Computed values

At the Stillinger-Weber (force field) level, CdZnSeTe (space group Pmm2) shows a volume of 28 Å³/atom.
At the HSE06 hybrid DFT level, LuAuSi (space group P6₃mc) shows an elastic constant C33 of 125.0 GPa, an elastic constant C44 of 74.01 GPa, a Poisson's ratio (Hill average) of 0.270, a longitudinal speed of sound in a polycrystal of 4.089 km/s, a transverse speed of sound in a polycrystal of 2.297 km/s and an elastic Debye temperature of 283.7 K.
According to HSE06 hybrid DFT, Ta₅Ru (space group Cmmm) has an energy of formation of -0.2 eV/atom.
At the r²SCAN+rVV10 level, BaMnSO (space group P2₁/m) (+2% biaxial (010) strain at constant perpendicular cell length) shows a net moment of 0.0 μB/atom.
According to PET-OMAD-S (machine-learned potential), BeCdSe2 (space group I-42d) has an elastic constant C44 of 37.80 GPa, a Poisson's ratio (Hill average) of 0.304, a longitudinal speed of sound in a polycrystal of 4.313 km/s, a transverse speed of sound in a polycrystal of 2.289 km/s and an elastic Debye temperature of 273.1 K.
At the PET-OMat-S+D3(BJ) (machine-learned potential) level, rock-salt calcium monotelluride (space group Fm3̄m) (1.5 GPa) shows an enthalpy relative to the NiAs type structure of -47.57 meV/atom.
At the WC level, MoCd₄ (space group Im3̄m) (same cell size and shape as MoIn₄) shows a net moment of 0.4 μB/atom.
At the HSE06 hybrid DFT level, FeIr7 (space group Fm-3m) (at 10 GPa) (remark: not the ground state; without LO-TO splitting) shows a top optical phonon of 232 cm-1.
At the r²SCAN+rVV10 level, Mo₃S₂Se₂Te₂ (space group P3m1) shows an energy of formation of -0.5 eV/atom.
According to HSE06+BSE, Rb2PN5 (space group Fmmm) has a binding energy of the lowest direct exciton of 2.498 eV.
According to r2SCAN meta-GGA, HgCd2SSe2 (space group Cm) has a lattice constant a of 7.426 Å, a lattice constant b of 4.291 Å, a lattice constant c of 10.50 Å, a density of 6.109 g/cm³, a mean distance to the nearest neighbour of 2.606 Å and a mean distance from S to its 4 nearest neighbours of 2.578 Å.
According to DFT (PBEsol), LiAg3TiSe3S (space group R3m) has an energy of formation of -0.6 eV/atom.